DFT results

crystal	space group	case	theory	remark	surface energy [J/m2]	lab value
monoclinic ordered In0.4Ga0.2Al0.4As	Cm, no. 8	(010) slab, film thickness 6.2 Å	PW91	doubtful: it includes the strain energy of another functional's geometry	0.6	-
tetragonal InSc2Y2N5	I4/mmm, no. 139	(110) slab, film thickness 7.1 Å	r²SCAN+rVV10	doubtful: it includes the strain energy of another functional's geometry	1.3	-
tetragonal MgTe3	P-421m, no. 113	(100) slab, film thickness 3.9 Å	PET-OMat-S (machine-learned potential)	-	0.2	-
hexagonal Mg2Ca	P63/mmc, no. 194	(10-10) slab, film thickness 10.8 Å	PBEsol	-	0.7	-
orthorhombic Al4ZnAg2Pd	Amm2, no. 38	(010) slab, film thickness 5.9 Å	PET-OMAD-S (machine-learned potential)	-	1.0	-
K3Sb	P63/mmc	(0001) surface, 10.7 Å film	PBEsol	-	0.2	-
PtCu5	P-3m1	(10-10) surface, 9.0 Å film	PET-OMat-S (machine-learned potential)	-	1.6	-
tetragonal CuFe	P4/mmm, no. 123	(110) slab, film thickness 7.0 Å	PBE	-	2.1	-
InGaAsSb	R3m	(11-20) surface, 4.3 Å film	PET-OMat-S (machine-learned potential)	-	0.3	-
cubic MgCaGe	F-43m, no. 216	(110) slab, film thickness 19.2 Å	PET-OMat-S (machine-learned potential)	-	0.7	-
zincblende aluminium arsenide	-	(110) slab, film thickness 12.2 Å	LDA	-	0.9	-
orthorhombic PdPtSi2	Pmc21, no. 26	(010) slab, film thickness 12.1 Å	PBE	-	1.9	-
tetragonal ordered PbS0.4Se0.4Te0.2	I4mm, no. 107	(100) slab, film thickness 4.3 Å	PBEsol	-	0.2	-
orthorhombic WNb	Cmmm, no. 65	(100) slab, film thickness 6.4 Å	PBEsol	-	3.8	-
HfSnS4	Imma	(110) surface, 7.7 Å film	PBEsol	-	0.5	-
α-quartz silicon(IV) oxide	P3121, no. 152	(0001) slab, film thickness 9.2 Å	SevenNet-0 (machine-learned potential)	-	2.2	SiO2 (quartz, P3121): mean surface energy = 0.78 J/m² (powder)
orthorhombic ordered Mo0.5W0.5Si2	Cmmm, no. 65	(100) slab, film thickness 9.0 Å	LDA	doubtful: it includes the strain energy of another functional's geometry	2.7	-
SnS2	Fd-3m	(001) surface, 10.5 Å film	revPBE+D3	doubtful: it includes the strain energy of another functional's geometry	0.5	-
monoclinic Ti2ZrN3	C2/m, no. 12	(100) slab, film thickness 6.5 Å	PBEsol	-	1.3	-
hexagonal AgAu	P-6m2, no. 187	(11-20) slab, film thickness 7.3 Å	PBEsol+D3(BJ)	doubtful: it includes the strain energy of another functional's geometry	1.9	-
hcp metallic silver	P63/mmc, no. 194	(0001) slab, film thickness 14.4 Å	SCC-DFTB (tight binding)	-	1.1	Ag (Fm-3m): mean surface energy = 1.14 J/m² (crystal-vapor)
AgCu2Sn2	C2/m	(100) surface, 7.7 Å film	PBEsol	-	0.7	-
tetragonal InNi2La2	P4/mbm, no. 127	(100) slab, film thickness 11.3 Å	r2SCAN	-	1.1	-
h-magnesium monoxide	P63/mmc, no. 194	(10-10) slab, film thickness 18.3 Å	rigid-ion Morse (force field)	-	1.1	MgO (Fm-3m): mean surface energy = 1.04 J/m² (powder, smoke particles, heat of solution)